Formula  Symmetry  System  Theory  Remark  Result  experiment
AgMg7V8O16  #2  -  r²SCAN  -  volume per atom 9.8 Å³ per atom  -
Au2TlBi4  P42/mnm  -  r²SCAN+rVV10  -  theoretical density 11.92 g/cc; crystal binding energy relative to isolated atoms 2.81 eV atom⁻¹; electronic DOS g(EF) 0.36 per eV per atom  -
Hf2Ti3N4  #164  -  r²SCAN+rVV10  -  G 145 GPa; tensile modulus 364 GPa  -
Sr2NbMoO6  #12  -  r²SCAN+rVV10  -  calculated band gap Eg 0.86 eV  -
Zr8CO3  #12  -  GGA-PBEsol  -  bulk modulus B 160 GPa  -
Mg6TiO8  Fm-3m  -  r²SCAN  -  G 109 GPa; tensile modulus 263 GPa  -
In7GaO12  #15  -  G₀W₀@r²SCAN (with r²SCAN's spin-orbit coupling added)  -  calculated lowest direct G₀W₀ quasiparticle gap including SOC 2.99 eV; calculated ΔEg (direct minus fundamental, SOC-corrected G0W0) 0.04 eV  -
Ba2NbVO6  #139  -  r²SCAN  -  calculated band gap Eg 0.00 eV  -
AgCuAl2S4  #121  -  r²SCAN  -  theoretical density 3.73 g/cc; energy above the convex hull of competing phases 39 meV per atom; crystal binding energy relative to isolated atoms 4.12 eV atom⁻¹  -
pyrite-type PtSb2  #205  -  HSE06 with spin-orbit coupling  -  calculated band gap Eg 0.10 eV  band gap = 0.1 eV (indirect, approximate, optical absorption)
AsSe2  #5  -  an optimally tuned hybrid (PBE-based, with a spin-orbit correction)  -  calculated energy difference ΔEg between the smallest direct and fundamental band gaps using the optimally tuned (OT) hybrid 0.35 eV  -
Rb4HgSe3  #9  -  r²SCAN  -  electronic contribution to the dielectric constant from r2SCAN 3.92  -
Sr3LaMn2O8  #38  (110) surface  r²SCAN  -  specific surface energy 1.11 J m⁻²  -
Nb2Cr2C3  #12  (101) surface  r²SCAN+rVV10  -  work function φ 3.90 eV  -
MoAl15Bi8As8  #5  -  r²SCAN+rVV10  -  bulk modulus B 58 GPa  -
Ca7GaMo8O32  P1  -  r²SCANh  -  theoretical density 4.38 g/cc; energy above the convex hull of competing phases 52 meV per atom  -
ullmannite-type NiSbSe  -  -  r²SCAN+rVV10  -  G 56 GPa; tensile modulus 142 GPa  -
Be2Ge2AsP3  C2  interstitial Zn  the study of a defect in DD-RSH-CAM (with r²SCAN's lattice and size correction)  -  DD-RSH-CAM donor ionization energy 0.46 eV; DD-RSH-CAM energy separation between the deepest defect level and the nearer of the VBM and CBM 0.74 eV  -
Fe2CuGe2  #51  (001) surface  r²SCAN  -  specific surface energy 1.62 J m⁻²  -
Rb2Pb2Ge2O7  #164  -  r²SCAN+rVV10  -  enthalpy of formation -1.80 eV atom⁻¹  -
SrAlH5  Pnma  -  HSE  -  calculated band gap Eg 4.22 eV  -
thortveitite-type Y2Si2O7  -  -  HSE  -  net magnetization 0.00 Bohr magnetons per atom  -
Ti5CuSb3  #193  (10-10) surface  r²SCAN+rVV10  -  specific surface energy 1.48 J m⁻²  -
AlB2-type TiB2  P6/mmm  -  GGA-PBEsol  -  theoretical density 4.60 g/cc; energy above the convex hull of competing phases -266 meV per atom; electronic DOS g(EF) 0.13 per eV per atom  density = 4.5 g/cm³ (hexagonal, hP3)
KCdAs  P4/nmm  neutral Cd vacancy  r²SCAN  -  change in total supercell magnetisation on introducing a vacancy 0.00 μ_B  -
Mn2TeO6  P42/mnm  (110) surface  r²SCAN+U  -  OH adsorption energy -0.14 eV  -
β-NaFeO2-type MgSiN2  -  -  DD-RSH-CAM  -  calculated band gap Eg 6.47 eV  band gap = 5.6 eV (X-ray emission and absorption)
DyPt3Si2  Imma  (101) surface  r²SCAN  -  work function φ 4.33 eV  -
ThCr2Si2-type LaCo2Si2  #139  double counting: fixed, kelvin: 600  r²SCAN+DMFT at 600 K with a fixed double counting, paramagnetic  -  paramagnetic DMFT band gap 0.0 eV  -
Hf2ZrNi4Si4  #71  Si_i  r²SCAN  with the framework broken  Si binding energy (one added atom) -2.63 eV  -
CrGa15Bi8P8  #5  -  r²SCAN+rVV10  -  enthalpy of formation -0.16 eV atom⁻¹  -
Cu2HgGeTe2S2  #5  -  r²SCAN  -  volume per atom 24.0 Å³ per atom  -